formula & space group & case & theory & remark & result \\
\hline
InGaZnO$_{4}$ (space group R3m) doped with 3.1×10²¹ cm⁻³ Sn on 25% of the Ga sites & - & crystal with Ga and Zn in separate layers, periodic array of neutral dopants, at the undoped r2SCAN lattice, no spin-orbit coupling & r²SCAN & not checked against measurements & impurity scattering potential for electrons (rms matrix element times cell volume) at q = 1.12 Å⁻¹ and 2.69 eV from the conduction band edge 95 eV Å³ \\
beta-Ga2O3 & C2/m & S on O's site, threefold (two octahedral Ga neighbors) O site, neutral, 1e20 defects/cm³ & HSE06 (partly with r2SCAN force constants) + T-matrix and Boltzmann transport & the same calculation in r2SCAN missed its lab check; the longest shear waves are probably too slow & average inverse relaxation time for phonon-defect scattering at 1 THz (force-constant change ΔK only) 0.076 ns⁻¹ \\
the reaction Ir(cod)(Cp)* → Ir(cyclo[CCHCHCHCH])(cod)* + H* on Ir(211) & - & cod: 1,5-cyclooctadiene & harmonic transition-state theory on r2SCAN+rVV10//rev-vdW-DF2 & the same calculation in rev-vdW-DF2 missed its lab check on barriers & lg(k$_{fwd}$/s⁻¹) at 200 °C 6.6; lg(k$_{fwd}$/s⁻¹) at 300 °C 7.8; lg(k$_{fwd}$/s⁻¹) at 400 °C 8.6; base-10 logarithm of the per-site reverse rate constant in s⁻¹ at 300 °C and unit coverages -25.2; log₁₀ of the surface reaction probability per collision from the gas phase at 300 °C 0.0 \\
clean C54-TiSi$_{2}$(001) & - & surface Ti atom (bonded to 7 Si, and to F of the adsorbate; level with the adsorbate-free surface's top heavy atom) beside intact adsorbed SiF4, coverage 0.64 per nm² & PBEsol ΔSCF on r2SCAN+rVV10 geometries & its lab check passed, but had no case like this; the thin slab distorts; the surface is metastable, as it has a lower form; its calibration, in a metal, may not carry over; a bond of the surface opens & Ti 2p3/2 XPS peak position on a Fermi-referenced binding-energy scale calibrated with one measured line 454.09 eV \\
gaseous MoO2I⁺ & - & singlet, cation of: iododioxomolybdenum & ωB97X-D3(BJ) & - & ω$_{harm}$ (mode 1 of 6, numbered by increasing wavenumber) 183 cm-1; ω$_{harm}$ (mode 2 of 6, numbered by increasing wavenumber) 188 cm-1; ω$_{harm}$ (mode 3 of 6, numbered by increasing wavenumber) 296 cm-1; ω$_{harm}$ (mode 4 of 6, numbered by increasing wavenumber) 408 cm-1; ω$_{harm}$ (mode 5 of 6, numbered by increasing wavenumber) 1087 cm-1; ω$_{harm}$ (mode 6 of 6, numbered by increasing wavenumber) 1139 cm-1 \\
disordered RuO$_{2}$ on Ru(0001) with an OH density of 3.8 nm⁻² (ruthenium native-oxide model) & - & reaction Hf(NMe2)4 → C8H23HfN4* + H* (by C-H scission; Hf(NMe2)4 = tetrakis(dimethylamido)hafnium) at a full inhibitor layer of aniline (bound by aniline + OH* → C6H6N* + H2O; 3.8 per nm²), less one molecule per cell,, 1.57 nm² cell, gas at 10 Pa & transition-state theory on rev-vdW-DF2//r2SCAN+rVV10 & not checked against measurements; its electronic state is in doubt; one patch of a glass that a learned potential made; with estimated vibrations & decadic logarithm of the rate coefficient in s⁻¹ for reaction out of the adsorbed state at 250 °C 3.5 \\
amorphous InGaZnO$_{4}$ with a low mass density of 4.75 g cm⁻³ & - & Zn atom (bonded to 4 O; 3.94 Å from the defect) at an O vacancy holding one H (charge -1; as H on metal; the missing O was bonded to 2 In and 1 Ga; nearest metals Ga at 1.7 Å, In at 2.6 Å, Ga at 3.2 Å, Zn at 3.3 Å and In at 3.5 Å) & r²SCAN & not checked against measurements; a learned potential made the glass; it may ionize in a larger cell; metals trap two of the electrons, and in HSE06 such forms are almost never as stable as charge +1; without the cell's charged background, about 0.2 eV higher per unit of positive charge; with the core hole its sign may differ & initial-state ΔBE(Zn 1s) vs. the Zn mean in the defect-free film 0.27 eV; initial-state Zn 1s core-level shift (CLS) from the same atom's binding energy in the pristine structure -0.07 eV \\
gaseous MgCl(OSiMe3) & - & name: chloro(trimethylsiloxo)magnesium & ωB97X-D3(BJ) & - & Hirshfeld charge of the magnesium atom 0.78 e; Hirshfeld charge of the chlorine atom -0.36 e; Hirshfeld charge on the trimethylsiloxo ligand -0.42 e \\
sixfold-coordinated site on ScF$_{3}$(100) & - & reaction Sc* + 3 F* + HCl(g) → Sc vacancy + ScF2Cl(g) + HF(g) at a top Sc atom (originally bonded to 6 F), 1.62 nm² cell & r2SCAN+rVV10 & this method missed its lab check on which materials etch; includes a rearrangement of the surface; the vacancy's form may be peculiar to r2SCAN+rVV10 & overall energy of reaction per atom etched 4.67 eV \\
a-Al$_{2}$O$_{3}$ with OH coverage of 7.2 nm⁻² & - & Cl atom (bonded to Si; accepting an H bond from O) of intact adsorbed SiHCl3, coverage 0.90 per nm² & HSE06 ΔSCF on r2SCAN+rVV10 geometries & its lab check passed, but had no case like this; one small patch, and a learned potential made the glass; the surface is metastable, as it has a lower form; at best metastable, as a reacted form is lower; a bond of the surface opens & chlorine 2p3/2 ionisation energy referred to the adsorbate-free surface's vacuum level after calibration against a single measured line 203.61 eV \\
the gas-phase dissociative ionization e⁻ + GaH2(OH2) → GaH2 + H2O⁺ + 2 e⁻ & - & - & CCSD(T)//ωB97X-D3(BJ) & not checked against measurements & 0 K thermochemical threshold energy 12.91 eV \\
a single Ru adatom on Cu(100) with Pd in a quarter of its top layer & - & - & transition-state theory on RPBE with r2SCAN+rVV10's prefactor & not checked against measurements; the added element's arrangement is assumed & surface-diffusion hop rate per path, lowest-barrier direction, 25 °C 0.11 s⁻¹; surface-diffusion hop rate per path, lowest-barrier direction, 100 °C 58 s⁻¹; surface-diffusion hop rate per path, lowest-barrier direction, 250 °C 77000 s⁻¹; surface-diffusion hop rate per path, lowest-barrier direction, 400 °C 4.2e+06 s⁻¹ \\